With r2SCAN+D3(BJ)-ATM, we obtain for SrBiO3 (space group R3) an orientationally averaged electronic relative permittivity εr,∞ of 4.522, a zero-frequency electronic refractive index (directional average) of 2.127 and an optical birefringence (extraordinary minus ordinary) of 0.012.
With PBEsol+D3, we obtain for In2PAs (space group R3m) (+1% biaxial strain in the (0001) plane) a strain energy per atom of 2.092 meV per atom and an average in-plane stress (tensile positive) of 1.213 GPa.
Calculations on Ba₃SeTe₂ (space group Immm, #71) with DFT-LDA yield an orientationally averaged effective hole mass (harmonic average) of 0.391 m₀.
Calculations on ZnSnAs₂ (space group R3m, #160) with vdW-DF-cx yield a N(E) within ~0.2 eV of EF of 0.059 states/eV per atom.
With PBEsol+D3(BJ), we obtain for fluorite-type SrCl₂ (space group Fm3̄m, #225) (-2.4% uniaxial strain along [110], other dimensions held) a lowest optical phonon frequency at Γ (imaginary shown as negative) of 158.3 cm⁻¹.
With r²SCAN, we obtain for TaW₂N₃ (space group P4/mmm, #123) an elastic stiffness constant C33 of 749.7 GPa, an elastic stiffness constant C44 of 176.8 GPa, a Poisson's ratio (Voigt–Reuss–Hill average) of 0.243, a vL (polycrystal) of 6.782 km s⁻¹, a shear sound speed (polycrystalline) of 3.953 km s⁻¹ and a θD^el of 572.8 K.
With GGA-PBEsol, we obtain for Cs₂Na₂Cd₂Te₃Se (space group C2, #5) an orientationally averaged effective hole mass (harmonic average) of 0.390 m₀, a polycrystalline shear modulus in the Voigt-Reuss-Hill approximation of 9.75 GPa, a VRH-averaged elastic modulus E of 24.87 GPa, a Poisson's ratio (Voigt–Reuss–Hill average) of 0.275 and a vL (polycrystal) of 2.532 km s⁻¹.
Calculations on RuC₂ (space group Immm, #71) with HSE yield a N(E) within ~0.4 eV of EF of 0.120 states/eV per atom, a polycrystalline shear modulus in the Voigt-Reuss-Hill approximation of 189.0 GPa, a VRH-averaged elastic modulus E of 463.6 GPa, a highest zone-center phonon frequency of the computed cell of 1409 cm⁻¹, a Poisson's ratio (Voigt–Reuss–Hill average) of 0.227 and a vL (polycrystal) of 8.364 km s⁻¹.